First-principles data

| compound | case | functional | remark | result |
|---|---|---|---|---|
| a-In-Zn-O (cation ratio In:Zn = 5:1) | O atom (bonded to 3 In at 2.03 to 2.21 Å), quenched structure 4, no defects | r²SCAN with semicore states | such values missed their lab check; a learned potential made the glass | oxygen-17 quadrupolar coupling C_Q 3.40 MHz |
| amorphous 2:1:3 indium-gallium-zinc oxide | O atom (bonded to 1 In, 1 Ga and 2 Zn; 3.69 Å from the defect) at interstitial H (charge -1; as H on metal; nearest metals Zn at 1.6 Å, In at 1.9 Å, Zn at 2.4 Å, Zn at 2.5 Å and Ga at 2.9 Å) | LAK on r²SCAN geometries | such values missed their lab check; a learned potential made the glass; usually not the lowest form at this charge; the sign means little, as η is near 1 | oxygen-17 quadrupolar coupling C_Q -3.03 MHz |
| amorphous In-Ga oxide (In:Ga = 1:1) | O atom (bonded to 2 In and 1 Ga; 3.95 Å from the defect) at an O vacancy holding one H (charge -1; as H on metal; the missing O was bonded to 2 In and 2 Ga; nearest metals Ga at 1.9 Å, In at 2.1 Å, In at 2.2 Å, Ga at 2.3 Å and Ga at 3.6 Å) | r²SCAN | such values missed their lab check; a learned potential made the glass; metals trap two of the electrons, and in HSE06 such forms are almost never as stable as charge +1 | oxygen-17 quadrupolar coupling C_Q 3.36 MHz; EFG tensor asymmetry 0.66 |
| amorphous Ga-Zn oxide (Ga:Zn = 2:1) | O atom (bonded to 2 Ga and 2 Zn at 1.85 to 2.15 Å), defect-free, quenched sample 3 | LAK on r²SCAN geometries | such values missed their lab check; a learned potential made the glass | oxygen-17 quadrupolar coupling C_Q -2.40 MHz |
| amorphous In-Ga-Zn oxide (In:Ga:Zn = 2:1:2) | O atom (bonded to 2 In, 1 Ga and 1 Zn; 3.53 Å from the defect) at interstitial H (charge -1; as a hydroxyl; nearest metals Zn at 2.6 Å, Zn at 2.7 Å, In at 2.7 Å, Ga at 3.0 Å and Zn at 3.2 Å) | LAK on r²SCAN geometries | such values missed their lab check; a learned potential made the glass; it may ionize in a larger cell; metals trap two of the electrons, and in HSE06 such forms are almost never as stable as charge +1; includes a lasting rearrangement of the glass | oxygen-17 quadrupolar coupling C_Q -2.75 MHz |
| glassy InGaZnO$_4$ | O atom (bonded to 3 In; to 3 In and 1 Zn without the defect; 2.94 Å from the defect) at an O vacancy with one H 2.7 Å away (charge -1; as H on metal; the missing O was bonded to 1 In and 2 Zn; the metals nearest to the vacant site are Zn at 1.2 Å, Zn at 1.8 Å, In at 2.3 Å, Ga at 2.9 Å and Ga at 2.9 Å) | LAK on r²SCAN geometries | such values missed their lab check; a learned potential made the glass; metals trap two of the electrons, and in HSE06 such forms are almost never as stable as charge +1 | oxygen-17 quadrupolar coupling C_Q 4.67 MHz |
| a-In-Zn-O (cation ratio In:Zn = 1:5) | O atom (bonded to 1 In and 3 Zn; 2.65 Å from the defect) at an O vacancy holding one H (charge -1; as H on metal; the missing O was bonded to 1 In and 3 Zn; nearest metals Zn at 1.8 Å, Zn at 2.0 Å, Zn at 2.2 Å, In at 2.7 Å and Zn at 3.0 Å) | LAK on r²SCAN geometries | such values missed their lab check; a learned potential made the glass; it may ionize in a larger cell; metals trap two of the electrons, and in HSE06 such forms are almost never as stable as charge +1; includes a lasting rearrangement of the glass | oxygen-17 quadrupolar coupling C_Q 1.17 MHz |
| amorphous 3:2:1 indium-gallium-zinc oxide | O atom (bonded to 2 In and 1 Ga at 1.80 to 2.26 Å), quenched structure 6, no defects | LAK on r²SCAN geometries | such values missed their lab check; a learned potential made the glass | oxygen-17 quadrupolar coupling C_Q 4.98 MHz |
| amorphous 2:3:1 indium-gallium-zinc oxide | O atom (bonded to 2 Ga and 1 Zn at 1.84 to 2.01 Å), quenched structure 3, no defects | r²SCAN with semicore states | such values missed their lab check; a learned potential made the glass | oxygen-17 quadrupolar coupling C_Q 4.72 MHz |
| a-In-Ga-O (cation ratio In:Ga = 2:1) | O atom (bonded to 3 In and 1 Ga; 1.71 Å from the defect) at an O vacancy (charge +2; the missing O was bonded to 2 In and 1 Ga; nearest metals In at 2.0 Å, In at 2.1 Å, Ga at 2.4 Å, In at 2.9 Å and Ga at 3.4 Å) | r²SCAN | such values missed their lab check; a learned potential made the glass; includes a lasting rearrangement of the glass; the sign means little, as η is near 1 | oxygen-17 quadrupolar coupling C_Q -1.46 MHz; EFG tensor asymmetry 0.99 |
| a-Ga-Zn-O (cation ratio Ga:Zn = 1:1) | O atom (bonded to 1 Ga and 2 Zn at 1.84 to 1.96 Å), quenched structure 3, no defects | LAK on r²SCAN geometries | such values missed their lab check; a learned potential made the glass | oxygen-17 quadrupolar coupling C_Q 3.29 MHz |
| a-Ga-Zn-O (cation ratio Ga:Zn = 1:2) | O atom (bonded to 4 Zn; 3.64 Å from the defect) at an O vacancy holding one H (charge +1; as H on metal; the missing O was bonded to 1 Ga and 3 Zn; nearest metals Ga at 1.7 Å, Zn at 2.2 Å, Zn at 2.3 Å, Zn at 2.6 Å and Zn at 3.4 Å) | LAK on r²SCAN geometries | such values missed their lab check; a learned potential made the glass | oxygen-17 quadrupolar coupling C_Q 2.32 MHz |
| amorphous In-Ga-Zn oxide (In:Ga:Zn = 1:4:1) | O atom (bonded to 3 Ga; 3.20 Å from the defect) at an O vacancy (charge +2; the missing O was bonded to 1 In, 1 Ga and 1 Zn; nearest metals Zn at 2.2 Å, In at 2.4 Å, Ga at 2.7 Å, Ga at 3.2 Å and Ga at 3.8 Å) | r²SCAN | such values missed their lab check; a learned potential made the glass | oxygen-17 quadrupolar coupling C_Q 6.15 MHz; EFG tensor asymmetry 0.12 |
| amorphous In-Ga-Zn oxide (In:Ga:Zn = 5:1:3) | O atom (bonded to 3 In; 2.68 Å from the defect) at an O vacancy (charge +2; the missing O was bonded to 2 In and 2 Zn; nearest metals In at 2.1 Å, Zn at 2.4 Å, In at 2.6 Å, Zn at 2.8 Å and Zn at 2.8 Å) | r²SCAN | such values missed their lab check; a learned potential made the glass; includes a lasting rearrangement of the glass | oxygen-17 quadrupolar coupling C_Q 4.73 MHz; EFG tensor asymmetry 0.17 |
| glassy Ga$_2$O$_3$ | O atom (bonded to 3 Ga at 1.88 to 1.92 Å), quenched structure 7, no defects | LAK on r²SCAN geometries | such values missed their lab check; a learned potential made the glass | oxygen-17 quadrupolar coupling C_Q 6.08 MHz |
| amorphous 4:1:1 indium-gallium-zinc oxide | O atom (bonded to 2 In and 1 Ga; 2.92 Å from the defect) at an O vacancy holding one H (charge +1; as H on metal; the missing O was bonded to 2 In, 1 Ga and 1 Zn; nearest metals Ga at 1.6 Å, Zn at 2.1 Å, In at 2.4 Å, In at 2.5 Å and Ga at 3.2 Å) | HSE06 on r²SCAN geometries | such values missed their lab check; a learned potential made the glass | oxygen-17 quadrupolar coupling C_Q 5.52 MHz |
| a-In-Ga-O (cation ratio In:Ga = 1:5) | O atom (bonded to 3 Ga; 2.49 Å from the defect) at an O vacancy holding one H (charge +1; as H on metal; the missing O was bonded to 1 In and 2 Ga; nearest metals Ga at 1.7 Å, In at 2.2 Å, Ga at 2.8 Å, Ga at 3.0 Å and Ga at 3.3 Å) | LAK on r²SCAN geometries | such values missed their lab check; a learned potential made the glass; includes a lasting rearrangement of the glass | oxygen-17 quadrupolar coupling C_Q 5.75 MHz |
| amorphous 3:1:1 indium-gallium-zinc oxide | O atom (bonded to 3 In and 1 Ga; 2.64 Å from the defect) at interstitial H (charge +1; as a hydroxyl; nearest metals In at 2.3 Å, In at 2.6 Å, In at 2.7 Å, In at 2.9 Å and In at 3.3 Å) | LAK on r²SCAN geometries | such values missed their lab check; a learned potential made the glass; includes a lasting rearrangement of the glass; the sign means little, as η is near 1 | oxygen-17 quadrupolar coupling C_Q -1.89 MHz |
| a-In-Ga-O (cation ratio In:Ga = 1:2) | O atom (bonded to 3 Ga at 1.87 to 2.15 Å), quenched structure 7, no defects | r²SCAN with semicore states | such values missed their lab check; a learned potential made the glass | oxygen-17 quadrupolar coupling C_Q 4.41 MHz |
| amorphous In-Ga-Zn oxide (In:Ga:Zn = 1:3:2) | O atom (bonded to 2 Ga and 1 Zn; 3.08 Å from the defect) at an O vacancy holding two H (charge +2; as one H on metal and a hydroxyl; the missing O was bonded to 2 Ga and 2 Zn; nearest metals Zn at 1.5 Å, Ga at 1.9 Å, Zn at 2.2 Å, Ga at 2.3 Å and Ga at 3.3 Å) | LAK on r²SCAN geometries | such values missed their lab check; a learned potential made the glass | oxygen-17 quadrupolar coupling C_Q 4.71 MHz |
| amorphous 1:1:2 indium-gallium-zinc oxide | O atom (bonded to 1 Ga and 2 Zn; 2.84 Å from the defect) at an O vacancy holding two H (charge 0; as two H on metals; the missing O was bonded to 1 Ga and 2 Zn; nearest metals Ga at 1.9 Å, Zn at 1.9 Å, Zn at 2.1 Å, Zn at 3.1 Å and Ga at 3.3 Å) | r²SCAN | such values missed their lab check; a learned potential made the glass | oxygen-17 quadrupolar coupling C_Q -2.59 MHz; EFG tensor asymmetry 0.42 |
| amorphous 1:1:4 indium-gallium-zinc oxide | O atom (neighbours Zn at 1.88 Å (which has 3 O), Zn at 1.99 Å (4 O), In at 2.22 Å (5 O), In at 2.39 Å (6 O); 2.98 Å from the defect) at an O vacancy (charge +2; the missing O was bonded to 1 Ga and 2 Zn; nearest metals Zn at 2.1 Å, Zn at 2.3 Å, Ga at 2.9 Å, Zn at 3.1 Å and Zn at 3.2 Å) | LAK on r²SCAN geometries | such values missed their lab check; a learned potential made the glass | oxygen-17 quadrupolar coupling C_Q 1.64 MHz; EFG tensor asymmetry 0.62 |
| amorphous Ga-Zn oxide (Ga:Zn = 5:1) | O atom (bonded to 3 Ga; 3.17 Å from the defect) (the higher in coupling of 2 such) at an O vacancy (charge +2; the missing O was bonded to 3 Ga; nearest metals Ga at 1.9 Å, Ga at 2.8 Å, Ga at 2.9 Å, Ga at 3.1 Å and Ga at 3.6 Å) | r²SCAN | such values missed their lab check; a learned potential made the glass; includes a lasting rearrangement of the glass | oxygen-17 quadrupolar coupling C_Q 6.41 MHz; EFG tensor asymmetry 0.08 |
| amorphous 1:2:1 indium-gallium-zinc oxide | O atom (of a hydroxyl; neighbours Ga at 1.84 Å (which has 4 O), Zn at 2.11 Å (5 O); H at 0.989 Å; 0.99 Å from the defect) at an O vacancy holding two H (charge +2; as one H on metal and a hydroxyl; the missing O was bonded to 2 Ga and 1 Zn; nearest metals Ga at 1.7 Å, Zn at 2.1 Å, Ga at 2.9 Å, Ga at 3.1 Å and Zn at 3.3 Å) | LAK on r²SCAN geometries | such values missed their lab check; a learned potential made the glass; includes a lasting rearrangement of the glass | oxygen-17 quadrupolar coupling C_Q 5.68 MHz; EFG tensor asymmetry 0.84 |
| amorphous 2:1:1 indium-gallium-zinc oxide | O atom (bonded to 4 In; 2.70 Å from the defect) at an O vacancy holding two H (charge +2; as one H on metal and a hydroxyl; the missing O was bonded to 1 In, 2 Ga and 1 Zn; nearest metals Ga at 1.7 Å, Zn at 2.0 Å, In at 2.2 Å, Ga at 2.9 Å and In at 3.8 Å) | LAK on r²SCAN geometries | such values missed their lab check; a learned potential made the glass | oxygen-17 quadrupolar coupling C_Q -1.33 MHz |
| a-In-Zn-O (cation ratio In:Zn = 2:1) | O atom (bonded to 4 In; 2.43 Å from the defect) at interstitial H (charge -1; as a hydroxyl; nearest metals Zn at 2.5 Å, In at 2.6 Å, In at 2.6 Å, Zn at 2.7 Å and In at 2.9 Å) | LAK on r²SCAN geometries | such values missed their lab check; a learned potential made the glass; it may ionize in a larger cell; metals trap two of the electrons, and in HSE06 such forms are almost never as stable as charge +1; includes a lasting rearrangement of the glass; the sign means little, as η is near 1 | oxygen-17 quadrupolar coupling C_Q -1.64 MHz |
| a-In-Ga-O (cation ratio In:Ga = 3:1) | O atom (of a hydroxyl; neighbours In at 2.14 Å (which has 6 O), In at 2.16 Å (5 O); H at 0.991 Å; 0.99 Å from the defect) at interstitial H (charge -1; as a hydroxyl; nearest metals Ga at 2.4 Å, In at 2.4 Å, In at 2.5 Å, In at 2.7 Å and In at 3.5 Å) | LAK on r²SCAN geometries | such values missed their lab check; a learned potential made the glass; metals trap two of the electrons, and in HSE06 such forms are almost never as stable as charge +1; includes a lasting rearrangement of the glass; the sign means little, as η is near 1 | oxygen-17 quadrupolar coupling C_Q -4.95 MHz; EFG tensor asymmetry 0.80 |
| amorphous 10:1:1 indium-gallium-zinc oxide | O atom (bonded to 4 In; 3.33 Å from the defect) at an O vacancy holding two H (charge +2; as one H on metal and a hydroxyl; the missing O was bonded to 3 In and 1 Ga; nearest metals Ga at 1.8 Å, In at 2.2 Å, In at 2.5 Å, In at 2.8 Å and In at 3.6 Å) | LAK on r²SCAN geometries | such values missed their lab check; a learned potential made the glass; includes a lasting rearrangement of the glass; the sign means little, as η is near 1 | oxygen-17 quadrupolar coupling C_Q -1.44 MHz |
| amorphous 5:1:6 indium-gallium-zinc oxide | O atom (bonded to 2 In and 1 Ga at 1.83 to 2.10 Å), quenched structure 5, no defects | LAK on r²SCAN geometries | such values missed their lab check; a learned potential made the glass | oxygen-17 quadrupolar coupling C_Q 4.22 MHz |
| amorphous 1:3:6 indium-gallium-zinc oxide | O atom (bonded to 2 In and 2 Zn; 3.77 Å from the defect) at an O vacancy with one H 4.0 Å away (charge -1; as H on metal; the missing O was bonded to 2 Ga and 2 Zn; the metals nearest to the vacant site are Ga at 1.3 Å, Zn at 1.8 Å, Zn at 2.0 Å, Zn at 3.1 Å and Ga at 3.6 Å) | r²SCAN | such values missed their lab check; a learned potential made the glass; metals trap two of the electrons, and in HSE06 such forms are almost never as stable as charge +1; includes a lasting rearrangement of the glass | oxygen-17 quadrupolar coupling C_Q 3.20 MHz; EFG tensor asymmetry 0.14 |